MS2 run on Bi₂ZrHfBr₂, 2D slab (remark: doubtful: it includes the strain energy of another functional's geometry) finished: formation energy = -0.6 eV per atom
LDA+SOC run on TaNbN2 in P-6m2 (remark: doubtful: it includes the strain energy of another functional's geometry) finished: formation energy = -1.5 eV per atom
SevenNet-0 (machine-learned potential) run on Pb2Pd3Ge in R-3m finished: formation energy = -0.3 eV per atom
GGA-PBEsol run on hafnium germanate in #31 finished: formation energy = -2.7 eV per atom
GGA-PBEsol run on ZnCd₂MgS₄ in #156 finished: formation energy = -0.8 eV per atom
PBE+U run on VNiKO₄ in #148 finished: formation energy = -2.1 eV per atom
TPSS run on RuTa in #166 (remark: doubtful: it includes the strain energy of another functional's geometry) finished: formation energy = 0.0 eV per atom
GGA-PBEsol run on Pt₃Co₃FeMn in #166 finished: formation energy = -0.1 eV per atom
rVV10 run on ReNBr in #187 finished: formation energy = 0.5 eV per atom
GGA-PBEsol run on NiIn2 in I4/mmm finished: formation energy = 0.0 eV per atom
GGA-PBE run on CSi₅ in #36 finished: formation energy = 0.3 eV per atom
SevenNet-l3i5 (machine-learned potential) run on K4PbP2 in R-3m finished: formation energy = -0.2 eV per atom
GGA-PBEsol run on Cu2In2S3Se in C2 finished: formation energy = -0.5 eV per atom
LDA run on Ti₂HfSr₃O₉ in #123 (remark: doubtful: it includes the strain energy of another functional's geometry) finished: formation energy = -3.6 eV per atom
optB86b-vdW run on FeGeSi in #65 (remark: doubtful: it includes the strain energy of another functional's geometry) finished: formation energy = -0.2 eV per atom
LAK run on CsCl-type RuV finished: formation energy = -0.3 eV per atom
LDA run on Zn₃MgO₄ in #160 finished: formation energy = -1.9 eV per atom
LDA run on PbGa₂ in #164 finished: formation energy = 0.1 eV per atom
PBE+U run on CoSnAs6O18 in P1 finished: formation energy = -1.6 eV per atom
rSCAN run on SnSi₅ in #156 (remark: doubtful: it includes the strain energy of another functional's geometry) finished: formation energy = 0.1 eV per atom
vdW-DF run on NbMoSe₄ in #65 (remark: doubtful: it includes the strain energy of another functional's geometry) finished: formation energy = -0.4 eV per atom
PBE+D3(BJ) run on lanthanum silver oxysulfide in #129 finished: formation energy = -2.1 eV per atom
TPSS run on NiPtFe₆ in #123 (remark: doubtful: it includes the strain energy of another functional's geometry) finished: formation energy = 0.0 eV per atom
PET-MAD-S 1.6 (machine-learned potential) run on PbSnSTe in C2/m finished: formation energy = -0.5 eV per atom